With r2SCAN, we obtain for the (20-1) surface of La4Pd10In21 [C2/m] (ending in In over In and La) an outer atoms move out from slab middle (In) of -0.09 Å.
With HSE06, we obtain for Cu on Zn's site in ZnCN2 [I-42d] an emission width at 300 K (electron capture at charge 0) of 0.64 eV.
With r2SCAN, we obtain for the (001) surface of SrCaSnN [Cmcm] (ending in SrCaSnN over SrCaSnN) a work function of 3.20 eV.
With r2SCAN, we obtain for the (100) surface of SrAu2Ga2 [P4/nmm] (ending in SrAu2Ga2 over SrAu2Ga2) a work function of 3.82 eV.